Computed values

According to r²SCAN, La₂PtAs₂ (space group P6₃/mmc) (+3% biaxial strain in the (0001) plane) has an a of 4.506 Å, a lattice parameter c of 14.96 Å, a calculated density of 7.859 g cm⁻³, a ⟨d_NN⟩ of 2.929 Å, a shortest center-to-vertex distance in the La coordination polyhedron of 3.146 Å and a maximum first-shell bond length around lanthanum of 3.264 Å.
According to r2SCAN+rVV10, CrNiF₆ (space group R3̄) (-2% biaxial strain in the (0001) plane) has a V/N of 10.7 A^3/atom.
According to TPSSh, In3Al2N2P3 (space group R3m) (-3% biaxial strain in the (0001) plane) has a calculated E_g^dir of 0.358 eV.
At the GGA-PBEsol level, ordered Hg₀.₈Zn₀.₂Se₀.₂Te₀.₈ (space group Cm) shows a Voigt–Reuss–Hill shear modulus of 15.65 GPa, a modulus of elasticity (Hill average) of 42.06 GPa, a polycrystalline Poisson's ratio ν (Hill average) of 0.344, a polycrystalline longitudinal sound velocity of 2.939 km s⁻¹, a polycrystalline transverse sound velocity of 1.435 km s⁻¹ and a Debye temperature from elastic wave velocities of 151.4 K.
At the HSE06+D3 level, C₈H₈OSe₂ (space group P1̄) shows a calculated density of 2.160 g cm⁻³, a ⟨d_NN⟩ of 1.226 Å, an a of 7.049 Å, a b-axis lattice constant of 8.065 Å, a lattice parameter c of 8.215 Å and an average distance from the Se site to its first coordination shell of 1.860 Å.
At the GGA-PBEsol level, V₃Co (space group Pm3̄n) (+1% biaxial strain in the (110) plane) shows a DOS near E_F (about ±0.2 eV) of 0.784 states/eV per atom, a strain-induced change in total energy of 3.049 meV atom⁻¹ and a mean in-plane stress (negative in compression) of 3.951 GPa.
At the rVV10 level, C₁₂H₂₀CoN₂O₁₂ (space group C2/m) (at 0.5 GPa) shows an a of 11.91 Å, a b-axis lattice constant of 9.390 Å, a lattice parameter c of 7.572 Å, a calculated density of 1.742 g cm⁻³, a ⟨d_NN⟩ of 1.129 Å and a shortest center-to-vertex distance in the C coordination polyhedron of 1.086 Å.
According to PBE0, Al₂SSe₂ (space group I4₁md) (-3.6% uniaxial strain along [110], other dimensions held) has a calculated E_g^dir of 4.129 eV.
According to PBEsol+D3, PbCa₃O₄ (space group Pm3̄m) has a CBM effective mass of 0.67 mₑ.
At the GGA-PBEsol level, ordered PtNiGe₀.₅Si₀.₅ (space group P4mm) shows a minimum optical phonon frequency ω_min at the Γ point (imaginary modes negative) of 86.62 cm⁻¹.
According to TM, In₂GaAs₃ (space group I4/mmm) (remark: doubtful: it includes the strain energy of another functional's geometry) has a formation energy per atom of -0.05 eV atom⁻¹.
According to HSE06+D3, Sb₂Se₂Te (space group R3m) has a calculated band-gap energy of 0.65 eV.